First-principles data

Ga3AsTe3 (R3m), at 1.5 GPa | DFT-r2SCAN (remark: doubtful: it relaxed to a cell whose proportions differ from the given one's by over 8%) | DOS within ~0.2 eV of EF: 0.076 states/eV per atom
Ga4N2PAs (Cm), +2.25% shear strain between [010] and [100] | DFT-r2SCAN | DOS within ~0.2 eV of EF: 0.086 states/eV per atom | strain-induced change in total energy: 1.423 meV/atom | shear stress σs: 1.238 GPa
barium calcium nitride (Ba2CaN2) (I4/mmm) | WC | DOS within ~0.2 eV of EF: 0.856 states/eV per atom
barium cobalt lithium nitride (Ba2CoLiN) (P4/mmm) | DFT-r2SCAN | DOS within ~0.2 eV of EF: 0.524 states/eV per atom | G_VRH: 26.15 GPa | VRH-averaged elastic modulus E: 66.32 GPa | elastic constant C11: 84.65 GPa | elastic constant C12: 12.53 GPa | elastic constant C13: 14.51 GPa
AuInSTe (R3m) | rSCAN | DOS within ~0.2 eV of EF: 0.272 states/eV per atom
manganese germanide (MnGe2) (C2/m) | HSEsol | DOS within ~0.2 eV of EF: 0.192 states/eV per atom | electron spin polarization in an energy window around EF: -78.01 % | maximum site-projected spin moment: 1.448 μB
intermetallic WCu5 (Amm2), -4.5% biaxial strain in the (100) plane | DFT-r2SCAN | DOS within ~0.2 eV of EF: 0.492 states/eV per atom | strain-induced change in total energy: 67.38 meV/atom | average in-plane stress (σxx + σyy)/2 (tensile > 0): -21.19 GPa
hafnium tungsten oxide (HfWO4) (I-4m2) | vdW-DF3-opt1 | DOS within ~0.2 eV of EF: 0.440 states/eV per atom
A15 Mo3Al (Pm-3n), +0.75% biaxial strain in the (111) plane | DFT-PBEsol (remark: doubtful: the average over energy may be far from the value at the Fermi level itself, and can even change the other way) | DOS within ~0.2 eV of EF: 0.445 states/eV per atom
ZrAu3S4 (P-43m) | OFR2 | DOS within ~0.2 eV of EF: 0.895 states/eV per atom
bismuth telluride (BiTe) (Fm-3m), -0.75% biaxial strain in the (001) plane | DFT-HSE06 | DOS within ~0.2 eV of EF: 0.728 states/eV per atom | Fermi-surface average of vF: 12.99 10⁵ m/s
A15 V3Pt | DFT-PBEsol | DOS within ~0.2 eV of EF: 1.427 states/eV per atom
Ta2AlC MAX phase (P63/mmc), at 10 GPa | DFT-HSE06 | DOS within ~0.2 eV of EF: 0.261 states/eV per atom
chromium indium phosphide (Cr6InP) (Pm-3), on the lattice of Cr6AlP | DFT-r2SCAN | DOS within ~0.2 eV of EF: 0.678 states/eV per atom | G_VRH: 139.3 GPa | VRH-averaged elastic modulus E: 362.6 GPa | elastic constant C11: 516.7 GPa | elastic constant C12: 198.6 GPa | elastic constant C44: 127.4 GPa
L12 Ni3Sn (Pm-3m), +1.2% uniaxial strain along [001] | DFT-r2SCAN (remark: doubtful: the average over energy may be far from the value at the Fermi level itself, and can even change the other way) | DOS within ~0.2 eV of EF: 0.678 states/eV per atom
intermetallic MgInSnPb (P4mm) | DFT-PBEsol | DOS within ~0.2 eV of EF: 0.420 states/eV per atom | G_VRH: 11.46 GPa | VRH-averaged elastic modulus E: 31.72 GPa | elastic constant C11: 67.88 GPa | elastic constant C12: 35.17 GPa | elastic constant C13: 37.52 GPa